First-principles data

When a free-standing 2D crystal of MnS2 [P-3m1] (N = 2 layers) is calculated with HSE03, the largest atomic spin magnetic moment is 3.427 μB.
When TaMo3 (100) [C2/m] (4.7-Å-thick slab) is calculated with PBEsol, the calculated band-gap energy is 0.00 eV.
We ran r²SCAN on the (100) surface of FeIr2Ni [I-4m2] (7.3 Å film) and found that its workfunction is 4.98 eV.
We ran r²SCAN on the point defect P_O (site 2 of 3) in Mn4SnO8 [C2/m] (site fraction 1/16) (remark: not the ground state) and found that its net magnetic moment of the simulation cell (spin only) is 33 μB and its largest atomic spin magnetic moment is 4.349 μB.
We ran PET-OMAD-S (machine-learned potential) on the neutral point defect V_Be (10-fold site) in Be12W [I4/mmm] (beryllium-rich, 52 atoms/cell) and found that its defect formation energy is 1.42 eV.
When Sc2Pt5Zn [Pbam] is calculated with HSEsol, the calculated band-gap energy is 0.00 eV.
We ran PBEsol on Ti4CrAlN2 [P-6m2] (remark: without LO-TO splitting) and found that its maximum zone-center phonon frequency (no LO-TO splitting) is 599 cm⁻¹.
When Sc2ZrGa9 [P4/mmm] is calculated with r²SCAN, the density of states within about 0.4 eV of the Fermi energy is 0.369 states/eV per atom.